Computed values

compound, system, method, remark, change in adsorption energy from the clean surface (positive if weaker) [eV]
HI adsorbed on Ru(0001) precovered with 6.9 CH3 per nm², 1.02 nm² cell, optB88-vdW//rev-vdW-DF2, the same calculation in rev-vdW-DF2 missed its lab check on clean surfaces; an adsorbed state may be short-lived; it binds differently on the clean surface, 0.49
SiHCl2 adsorbed on Si-terminated IrSi(011) (axes b < a < c) precovered with 5.1 F per nm², 1.57 nm² cell, r2SCAN+rVV10//rev-vdW-DF2, the same calculation in rev-vdW-DF2 missed its lab check on clean surfaces; an adsorbed state may be short-lived, 0.37
(CH3)2NNH2 adsorbed on Mo(110) precovered with 1.1 PhMe per nm², 1.75 nm² cell, r2SCAN+rVV10//rev-vdW-DF2, the same calculation in rev-vdW-DF2 missed its lab check on clean surfaces; the clean surface's cell may differ in width, 0.28
Al(CH3)2 adsorbed on Al-terminated θ-CuAl2(001) precovered with 3.8 (Cp) per nm², 1.83 nm² cell, r2SCAN+rVV10//rev-vdW-DF2, the same calculation in rev-vdW-DF2 missed its lab check on clean surfaces; the surface itself rearranges; an adsorbed state may be short-lived; the search may have missed a lower arrangement of the layer; the clean surface's cell may differ in width, 0.93
"SiH3N(CH3)2 on the CH2CHCH2-modified NiSi2(111) slab (silicon termination, initial CH2CHCH2 surface density 5.2 per nm²)", 1.15 nm² cell, r2SCAN+rVV10//rev-vdW-DF2, the same calculation in rev-vdW-DF2 missed its lab check on clean surfaces; the surface itself rearranges; the layer has a lower arrangement that the search missed; the search may have missed a lower arrangement of the layer; it binds differently on the clean surface, 0.53
adsorbed SiH3CH3 on Si-terminated Mo3Si(110) carrying 11.1 pre-adsorbed C per nm², 1.35 nm² cell, r2SCAN+rVV10//rev-vdW-DF2, the same calculation in rev-vdW-DF2 missed its lab check on clean surfaces; the surface itself rearranges; the layer rearranges into a lower form than its reference; an adsorbed state may be short-lived; it may split as it lands; the layer has a lower arrangement that the search missed; may include a further rebuilding of the surface; it binds differently on the clean surface, 1.10
N2O on O-precovered Rh(111) (9.9 O/nm²), 1.01 nm² cell, r2SCAN+rVV10//rev-vdW-DF2, the same calculation in rev-vdW-DF2 missed its lab check on clean surfaces; the search may have missed a lower arrangement of the layer; the slab's lower magnetic state isn't used; it binds differently on the clean surface, 0.49
CH2_ad on the iridium (111) facet already bearing Cp ligands at a surface density of 1.9 nm⁻², 1.61 nm² cell, optB88-vdW//rev-vdW-DF2, the same calculation in rev-vdW-DF2 missed its lab check on clean surfaces; an adsorbed state may be short-lived; the layer has a lower arrangement that the search missed; the clean surface's cell may differ in width, 0.06
Co(iPr-amd)2 adsorbed on Si-terminated CoSi2(111) precovered with 0.7 iPr-amd per nm², "1.49 nm² cell, iPr-amd: N,N'-diisopropylacetamidinate", RPBE//rev-vdW-DF2, "the same calculation in rev-vdW-DF2 missed its lab check on clean surfaces; may be bound too weakly, as this method favours another spin; it binds differently on the clean surface", 2.02
AlCl3 adsorbed on Al/Ni-terminated NiAl(110) precovered with 3.7 (Cp) per nm², 1.64 nm² cell, r2SCAN+rVV10//rev-vdW-DF2, the same calculation in rev-vdW-DF2 missed its lab check on clean surfaces; an adsorbed state may be short-lived; the clean surface's cell may differ in width; it binds differently on the clean surface, 0.54
Co(tmeda)Cl2 adsorbed on Co/Si-terminated CoSi(100) precovered with 20.5 Co per nm², "1.56 nm² cell, tmeda: tetramethylethylenediamine", optB88-vdW//rev-vdW-DF2, the same calculation in rev-vdW-DF2 missed its lab check on clean surfaces; an adsorbed state may be short-lived; it may split as it lands; the clean surface was searched harder than the layer; it binds differently on the clean surface, 0.39
MoI4 on Si-terminated tetragonal MoSi2(112) in the presence of preadsorbed chlorine (8.1 × 10¹⁴ atoms/cm²), 1.24 nm² cell, RPBE//rev-vdW-DF2, the same calculation in rev-vdW-DF2 missed its lab check on clean surfaces; the surface itself rearranges; it may split as it lands; an adsorbed state may be short-lived; the layer has a lower arrangement that the search missed; may include a further rebuilding of the surface; it binds differently on the clean surface, 1.94
adsorbed TaI5 on Al-terminated Al3Ta(110) carrying 17.2 pre-adsorbed H per nm², 1.4 nm² cell, rev-vdW-DF2, this method missed its lab check on clean surfaces; the surface itself rearranges; it may split as it lands; an adsorbed state may be short-lived; the search may have missed a lower arrangement of the layer; may include a further rebuilding of the surface; it binds differently on the clean surface, 0.79
SiH2I2 adsorbed on Ni/Si-terminated NiSi(111) precovered with 6.9 Cl per nm², 1.16 nm² cell, r2SCAN+rVV10//rev-vdW-DF2, the same calculation in rev-vdW-DF2 missed its lab check on clean surfaces; it may split as it lands; an adsorbed state may be short-lived; it binds differently on the clean surface, 0.24
SiH3SiH2SiH2 adsorbed on Ni-terminated δ-Ni2Si(100) (axes b < a < c) precovered with 22.9 Ni per nm², 1.05 nm² cell, RPBE//rev-vdW-DF2, the same calculation in rev-vdW-DF2 missed its lab check on clean surfaces; an adsorbate has partly split, 0.72
"TiI4 on the CH3-modified Al3Ti(110) slab (aluminum termination, initial CH3 surface density 7.1 per nm²)", 1.4 nm² cell, r2SCAN+rVV10//rev-vdW-DF2, the same calculation in rev-vdW-DF2 missed its lab check on clean surfaces; may include the slab's own magnetism; the layer has a lower arrangement that the search missed; the search may have missed a lower arrangement of the layer; the layer is metastable; it binds differently on the clean surface, 2.20
SiH3N(CH3)2 adsorbed on Si-terminated PtSi(011) (axes b < a < c) precovered with 3.8 CH2CHCH2 per nm², 1.58 nm² cell, r2SCAN+rVV10//rev-vdW-DF2, the same calculation in rev-vdW-DF2 missed its lab check on clean surfaces; it binds differently on the clean surface, 1.17
AlH(CH3)2 adsorbed on Al/Sc-terminated Al3Sc(111) precovered with 2.5 (MeCp) per nm², 2.03 nm² cell, optB88-vdW//rev-vdW-DF2, "the same calculation in rev-vdW-DF2 missed its lab check on clean surfaces; the surface itself rearranges; the layer rearranges into a higher form than its reference, and a lower one may exist; an adsorbed state may be short-lived; may include a further rebuilding of the surface; the clean surface's cell may differ in width", 0.33
SiH3CH3 adsorbed on Si-terminated MnP-type RhSi(011) (axes b < a < c) precovered with 8.8 CH3 per nm², 1.58 nm² cell, rev-vdW-DF2, this method missed its lab check on clean surfaces; the layer rearranges into a lower form than its reference; the search may have missed a lower arrangement of the layer; it binds differently on the clean surface, 0.26
"Si3H8 on the CH3O-modified TaSi2(10-12) slab (silicon termination, initial CH3O surface density 7.9 per nm²)", 1.53 nm² cell, RPBE//rev-vdW-DF2, the same calculation in rev-vdW-DF2 missed its lab check on clean surfaces; the surface itself rearranges; the layer rearranges into a lower form than its reference; an adsorbed state may be short-lived; it may split as it lands; the layer has a lower arrangement that the search missed; the search may have missed a lower arrangement of the layer; may include a further rebuilding of the surface; the clean surface was searched harder than the layer; it binds differently on the clean surface, 0.33
Co(tmeda) adsorbed on Al/Co-terminated CoAl(110) precovered with 5.5 AlCl per nm², "0.91 nm² cell, tmeda: tetramethylethylenediamine", optB88-vdW//rev-vdW-DF2, the same calculation in rev-vdW-DF2 missed its lab check on clean surfaces; an adsorbed state may be short-lived; it binds differently on the clean surface, 0.54
SiH2I2 adsorbed on Si-terminated C54-TiSi2(111) precovered with 10.3 Cl per nm², 1.36 nm² cell, RPBE//rev-vdW-DF2, the same calculation in rev-vdW-DF2 missed its lab check on clean surfaces; the surface itself rearranges; the layer rearranges into a lower form than its reference; a pose with a barely broken bond is lower; an adsorbed state may be short-lived; it may split as it lands; the layer has a lower arrangement that the search missed; may include a further rebuilding of the surface; it binds differently on the clean surface, -0.03
AlH3(N(CH3)3) adsorbed on Al-terminated RuAl(100) precovered with 3.1 (Cp) per nm², 1.61 nm² cell, RPBE//rev-vdW-DF2, the same calculation in rev-vdW-DF2 missed its lab check on clean surfaces; the clean surface's cell may differ in width, 1.50
H2O on Al/Rh-terminated RhAl(110) with 6.9 preadsorbed Al(CH3) per nm², 1.01 nm² cell, optB88-vdW//rev-vdW-DF2, the same calculation in rev-vdW-DF2 missed its lab check on clean surfaces; it binds differently on the clean surface, 0.36